Calculations on thermal ALD of NiSi on Ni/Si-terminated NiSi(111) from Ni(iPr-amd)2, then Si2H6 (doses: 10 Pa for 2 s then 100 Pa for 10 s, with 5 s purges, iPr-amd: N,N'-diisopropylacetamidinate) with a mean-field microkinetic model on r²SCAN+rVV10//rev-vdW-DF2 (worse than guessing on published processes) (remark: this model missed its lab check; growth from the precursor alone may be false; the precursor already loosens a ligand as it lands; the model has no sink for the precursor's carbon, so any that stays limits growth; no growth of NiSi, with solid SiC favoured; that may be false, as this functional puts deposition too far uphill) yield a net Ni atom uptake per ALD cycle at 400 °C of 0.00 atoms/nm² and a net Si atom uptake per ALD cycle at 400 °C of 0.00 atoms/nm². With a mean-field microkinetic model on r²SCAN+rVV10//rev-vdW-DF2 (worse than guessing on published processes), we obtain for the thermal ALD recipe for NiSi₂ on silicon-terminated NiSi₂(111) with NiCl₂·TMEDA dosed before Si₂H₆ (doses: 10 Pa for 2 s then 100 Pa for 10 s, with 5 s purges, tmeda: tetramethylethylenediamine) (remark: this model missed its lab check; growth from the precursor alone may be false; the model has no sink for the precursor's carbon, so any that stays limits growth; some by-products' volatility is assumed; the precursor may be bound too weakly, as this method favours another spin; saturation is unsure, as dense layers rebuild the surface; self-limited growth, off the film's composition) a net Ni atom uptake per ALD cycle at 200 °C of 0.44 atoms/nm² and a net Si atom uptake per ALD cycle at 200 °C of 0.54 atoms/nm². With a mean-field microkinetic model on optB88-vdW//rev-vdW-DF2 (worse than guessing on published processes), we obtain for thermal ALD of Ni2Si on Ni-terminated δ-Ni2Si(100) (axes b < a < c) from Ni(CO)4, then SiH3Cl (doses: 10 Pa for 2 s then 100 Pa for 10 s, with 5 s purges) (remark: this model missed its lab check; growth from the precursor alone may be false; the model has no sink for the precursor's carbon, so any that stays limits growth; saturation is unsure, as dense layers rebuild the surface; unlimited, CVD-like growth from an endless supply of gas, off the film's composition, with solid C favoured) a net Ni atom uptake per ALD cycle at 100 °C of 6400 atoms/nm², a net Si atom uptake per ALD cycle at 100 °C of 0.00 atoms/nm², a net Ni atom uptake per ALD cycle at 200 °C of 150000 atoms/nm², a net Si atom uptake per ALD cycle at 200 °C of 150000 atoms/nm², a net Ni atom uptake per ALD cycle at 300 °C of 170000 atoms/nm² and a net Si atom uptake per ALD cycle at 300 °C of 340000 atoms/nm².